Computed values

InAs [F-43m], in tension along [210], other stresses relaxed by r²SCAN -> effective elastic modulus of the slowest sound wave at tensile strain ε = 20% 4.5 GPa
HfC [Fm-3m], under [111] uniaxial tensile stress by r²SCAN (remark: past the first instability in r2SCAN) -> effective elastic modulus of the slowest sound wave at tensile strain ε = 17.5% 36.5 GPa, effective elastic modulus of the slowest sound wave at tensile strain ε = 20% 13.5 GPa, effective elastic modulus of the slowest sound wave at tensile strain ε = 30% -72.7 GPa